Computed values

r2SCAN gives vacancy-mediated migration of calcium in cubic RuSi (space group Pm-3m) (substitutional on the Si site, paired with V_Si) a Bader charge of Ca (at the transition state) of 1.14 e, a magnetic moment of Ca (at the transition state) of 0 μB, a relaxation volume (at the transition state) of 7.7 Å³ and a shortest Ca-Ru distance (at the transition state) of 2.44 Å. r2SCAN predicts that a complex of gallium-site calcium and interstitial hydrogen in β-Ga2O3 (charge 0, on the Ga site with 6 O at 1.94 to 2.07 Å, atom: Ca with 6 O at 2.15 to 2.32 Å, part of the defect) has a Bader charge of Ca (ground state) of 1.57 e. r²SCAN+rVV10 gives one calcium atom on an unsupported 1H-phase WSe2 monolayer with one selenium vacancy on the upper side (binding site reached from above the sheet) a Bader charge of Ca of 1.41 e, a Hirshfeld moment of Ca of 0.22 μB, a net spin moment of 2 μB and a shortest Ca-W distance of 3.10 Å. r2SCAN predicts that a complex of hafnium-site calcium and oxygen-site fluorine in baddeleyite-type HfO2 (charge -1, on the O site with 3 Hf at 2.04 to 2.14 Å, atom: Ca with 6 O at 2.19 to 2.38 Å and 1 F at 2.24 Å, part of the defect) has a Bader charge of Ca (ground state) of 1.57 e.